Simulation summary

Task: estimate the DFT (PBEsol) result for wurtzite AlN containing 41.7 at.% yttrium relative to total cations (zero external stress, random alloy modelled by one Al28Y20N48 SQS) (remark: not checked against measurements).
Answer: lattice constant a 3.417 Å and lattice constant c 5.181 Å

Task: estimate the rev-vdW-DF2 result for the CsCl-type RuSi(110) slab with one Cl-for-Ru substitution 4.2 Å below its Ru/Si-terminated surface.
Answer: height of Cl above the clean surface's top atoms -3.49 Å, displacement of Cl from the lattice site 0.75 Å, distance from Cl to the nearest Si 2.32 Å, distance from Cl to the nearest Ru 2.46 Å, Bader charge of Cl -0.79 e and largest displacement of a host atom 0.31 Å

Q: What does r2SCAN meta-GGA give for an O atom (bonded to 2 Ga and 1 Zn; 2.76 Å from the defect) at an O vacancy (charge 0; the missing O was bonded to 2 Ga and 1 Zn; nearest metals Ga at 1.4 Å, Ga at 1.6 Å, Zn at 1.7 Å, Zn at 3.3 Å and Zn at 3.4 Å) in amorphous gallium-zinc oxide (1:5 Ga:Zn) (remark: such values missed their lab check; a learned potential made the glass)?
A: The quadrupole coupling C_Q of ¹⁷O is 5.14 MHz and the field-gradient asymmetry η is 0.48.

Q: What does DFT (PBEsol) give for ZrGa2-type Al2Ti (axes labelled so that a is shorter than b) (remark: not checked against measurements)?
A: The ballistic conductance per area (across the (001) plane) is 0.332 ×10¹⁵ S/m², the ballistic conductance per area (across the (100) plane) is 0.477 ×10¹⁵ S/m², the ballistic conductance per area (across the (010) plane) is 0.395 ×10¹⁵ S/m², the ballistic conductance per area (across the (110) plane) is 0.463 ×10¹⁵ S/m², the ballistic conductance per area (across the (101) plane) is 0.429 ×10¹⁵ S/m² and the ballistic conductance per area (across the (011) plane) is 0.338 ×10¹⁵ S/m².